First-principles data

## MnS2 (P63mc), -3.6% biaxial strain in the (0001) plane, other dimensions held
r²SCAN+rVV10 results
net magnetic moment: 0.99 μB/atom

## CrPd₂Au₆ (C2/m)
vdW-DF-C09 results
net magnetic moment: 0.44 μB/atom

## Ti₂MnFe (Fm-3m)
LDA results
net magnetic moment: 0.05 μB/atom

## TiCrFe2Ir2Al2 (P-4m2)
WC results
remark: not the ground state
net magnetic moment: 0.25 μB/atom

## Co₂Ag₂Rh₃ (Cm), in the Co₂Ag₂Cu₃ lattice
HSE06 results
net magnetic moment: 1.01 μB/atom

## Os₄FeGa₅ (P4/mmm)
r2SCAN results
net magnetic moment: 0.22 μB/atom

## Ti2MnPt2CuIn2 (P-4m2)
HSEsol results
remark: doubtful: the cell isn't fully relaxed
net magnetic moment: 0.56 μB/atom

## LuNiSb (F-43m), in the ScNiSb lattice
r2SCAN results
net magnetic moment: 0.00 μB/atom

## Mn₃Pt₅ (P4/mmm)
r2SCAN results
remark: not the ground state
net magnetic moment: 1.71 μB/atom

## Na₂US₃ (C2/m)
mBEEF results
remark: doubtful: the cell isn't fully relaxed
net magnetic moment: 0.33 μB/atom

## FeGaI₆ (Cm), pressure: 1 GPa
HSE06+D3 results
net magnetic moment: 0.62 μB/atom

## FeMnPtPd2Ni3 (Pm), at 3 GPa
PBEsol results
net magnetic moment: 1.16 μB/atom

## FePbGe (Pbcm)
PBEsol results
net magnetic moment: 0.52 μB/atom

## Co₂NiPd₃ (P3m1)
TPSS results
net magnetic moment: 0.91 μB/atom

## MnFe₄Co₄Ni (P4mm), +3% [110] uniaxial strain
r2SCAN results
net magnetic moment: 2.14 μB/atom

## Sc₂Fe₂Al (Immm)
r2SCAN results
net magnetic moment: 0.58 μB/atom

## Fe₂Pt₂MnNi₂ (C2/m)
PBEsol results
net magnetic moment: 1.51 μB/atom

## Li₃NpS₄ (Pmmm)
LDA results
net magnetic moment: 0.25 μB/atom

## Mn₂MoN (P-6m2)
HSE06 results
net magnetic moment: 1.53 μB/atom

## MnTiF₆ (Fm-3m)
WC results
net magnetic moment: 0.62 μB/atom

## Co₅Fe (Cmmm)
BLYP results
net magnetic moment: 1.76 μB/atom

## Pt4NiCd (P4/mmm)
PBEsol results
remark: doubtful
net magnetic moment: 0.25 μB/atom

## Sc₂CrCu₉ (P4/mmm)
PBEsol results
net magnetic moment: 0.36 μB/atom

## LiZrCoSi (P-43m)
PBEsol results
net magnetic moment: 0.08 μB/atom